Calculations on Si replacing Hf neighboring W replacing Hf in m-hafnium oxide (charge -1, spin 1/2, about C1 symmetry, nucleus: W with 7 O at 2.04 to 2.18 Å, part of the defect and with the most spin) with HSE (remark: transition-metal guests' couplings missed their lab check; may be spin-contaminated; much of the isotropic part may be the PAW potential's error; the PAW potential made test molecules' isotropic parts too large; the orbital term is left out, and may be large; the isotropic part lacks core polarization; in a test radical the isotropic part was over 25% off the all-electron value) yield an isotropic ¹⁸³W hyperfine coupling a of -360 MHz.
Calculations on Si replacing Hf neighboring W replacing Hf in ordered Hf₀.₅Zr₀.₅O₂ (Pc, No. 7) (polar orthorhombic phase, Hf and Zr in alternate (001) planes, charge 0, spin 1, about C1 symmetry, nucleus: W with 7 O at 1.97 to 2.37 Å, part of the defect and with the most spin) with DD-PBE0 on HSE06 geometries (remark: transition-metal guests' couplings missed their lab check; much of the isotropic part may be the PAW potential's error; the PAW potential made test molecules' isotropic parts too large; the orbital term is left out, and may be large; the isotropic part lacks core polarization) yield an isotropic ¹⁸³W hyperfine coupling a of -189 MHz.